r2SCAN+rVV10 with HSE06 band edges run on hexagonal MoTe2 (0001)/zircon-type GdVO4 (100) heterojunction (remark: 4f levels left out) finished: valence band offset Ev(MoTe2) − Ev(GdVO4) = 3.27 eV, conduction band offset Ec(MoTe2) − Ec(GdVO4) = 0.0153 eV
r2SCAN+rVV10 run on tetragonal MoSi2 (110) deposited on orthorhombic Sn2S3 (001) finished: d_min (film–substrate) = 2.42 Å, dipole potential step across the interface = -0.586 eV